amorphous In-Zn oxide (In:Zn = 1:3), Zn atom (bonded to 4 O; 3.39 Å from the defect) at an O vacancy (charge 0; the missing O was bonded to 4 Zn; nearest metals Zn at 1.2 Å, Zn at 1.5 Å, Zn at 2.6 Å, Zn at 3.0 Å and Zn at 3.0 Å) | LAK on r²SCAN geometries (remark: such values missed their lab check; a learned potential made the glass; it may ionize in a larger cell; includes a lasting rearrangement of the glass) | ⁶⁷Zn quadrupolar coupling constant C_Q 15.0 MHz
amorphous 1:4:1 indium-gallium-zinc oxide, Zn atom (bonded to 4 O; to 5 O without the defect; 3.86 Å from the defect) at an O vacancy (charge +2; the missing O was bonded to 3 Ga; nearest metals Ga at 2.3 Å, Ga at 2.3 Å, Ga at 2.9 Å, Zn at 3.0 Å and Ga at 3.0 Å) | r2SCAN meta-GGA (remark: such values missed their lab check; a learned potential made the glass; includes a lasting rearrangement of the glass) | ⁶⁷Zn quadrupolar coupling constant C_Q 17.4 MHz | quadrupolar asymmetry 0.44